DFT results

As measured, BaO (phase not stated) has an electron mass of 0.86 m_e (500 to 700 K, polaron, Hall mobility). At the r2SCAN level, barium oxide (P6_3/mmc) shows a conduction-band density of states effective mass of 1.41 m0, a m*_e along the lightest axis of 0.58 m0, a m*_e along the heaviest axis of 0.65 m0, a vertical energy gap from the conduction band edge to the next band up of 0.98 eV, a DOS effective mass m_d* for holes of 3.06 m0 and a smallest principal effective mass of holes of 1.37 m0.

According to optB86b-vdW, CdI (P-3m1) has a cell volume per atom of 37 Å³ per atom.

According to r2SCAN, the cesium rubidium palladium carbide CsRbPdC2 (P3m1) has a net magnetic moment μ of 0.0 μB per atom.

According to r2SCAN, the hafnium iridium boride HfIr3B (Pm-3m) has a formation energy from the elements of -0.6 eV atom⁻¹.

According to HSE06+D3, AsHSi (P2_1/m) has a formation energy from the elements of 0.0 eV atom⁻¹.

According to r2SCAN, of the electrons alone, at long wavelengths, K2AgBiCl6 (R3) has a birefringence of 0.012 and a refractive index n of 1.892.

According to r2SCAN+D4, Br3I2Li5 (C2/m) has a calculated density of 3.82 g/cc and a signed distance to the hull of all other phases (positive above) of 22 meV/atom.

According to r2SCAN+D4, the mercury bromide Hg3Br2 (C2/m) has a calculated density of 8.29 g/cc and a signed distance to the hull of all other phases (positive above) of 20 meV/atom.